Computed values

When LiTh2S3 in P-3m1 is calculated with LDA, the reflectivity at 58.4 nm (TDDFT) is 5 %, the reflectivity at 30.4 nm (TDDFT) is 0.93 %, the absorption length at 58.4 nm (TDDFT) is 13.2 nm and the absorption length at 30.4 nm (TDDFT) is 30.2 nm.
We ran LDA on hexagonal Ir3UB2 in P6/mmm, No. 191 and found that its reflectivity at 58.4 nm (TDDFT) is 22.6 %, its reflectivity at 30.4 nm (TDDFT) is 2.6 %, its absorption length at 58.4 nm (TDDFT) is 5.2 nm and its absorption length at 30.4 nm (TDDFT) is 15.1 nm.
We ran r²SCAN on monoclinic RuCoSrO5 in P2_1/c, No. 14 and found that its reflectivity at 58.4 nm (TDDFT) is 6.34 %, its reflectivity at 30.4 nm (TDDFT) is 1.62 %, its absorption length at 58.4 nm (TDDFT) is 8.7 nm and its absorption length at 30.4 nm (TDDFT) is 15.2 nm.
We ran r²SCAN on orthorhombic MgAl2S4 (magnesium thioaluminate) in Cccm, No. 66 and found that its reflectivity at 58.4 nm (TDDFT) is 8.7 %, its reflectivity at 30.4 nm (TDDFT) is 0.20 %, its absorption length at 58.4 nm (TDDFT) is 23.0 nm and its absorption length at 30.4 nm (TDDFT) is 460.2 nm.
When monoclinic IrLiK3O4 in C2/c, No. 15 is calculated with LDA, the reflectivity at 58.4 nm (TDDFT) is 4.61 %, the reflectivity at 30.4 nm (TDDFT) is 1.22 %, the absorption length at 58.4 nm (TDDFT) is 10.4 nm and the absorption length at 30.4 nm (TDDFT) is 21.1 nm.
We ran r²SCAN on orthorhombic IrFeBa4O8 in Cmmm, No. 65 and found that its reflectivity at 58.4 nm (TDDFT) is 13.5 %, its reflectivity at 30.4 nm (TDDFT) is 1.39 %, its absorption length at 58.4 nm (TDDFT) is 5.5 nm and its absorption length at 30.4 nm (TDDFT) is 23.0 nm.
When monoclinic RuLuCa2O6 in P2_1/c, No. 14 is calculated with r²SCAN, the reflectivity at 58.4 nm (TDDFT) is 5.65 %, the reflectivity at 30.4 nm (TDDFT) is 3.8 %, the absorption length at 58.4 nm (TDDFT) is 10.0 nm and the absorption length at 30.4 nm (TDDFT) is 9.2 nm.
When cubic LiBC4N4 (lithium tetracyanoborate) in P-43m, No. 215 is calculated with LDA, the reflectivity at 58.4 nm (TDDFT) is 1.3 %, the reflectivity at 30.4 nm (TDDFT) is 0.30 %, the absorption length at 58.4 nm (TDDFT) is 26.2 nm and the absorption length at 30.4 nm (TDDFT) is 33.1 nm.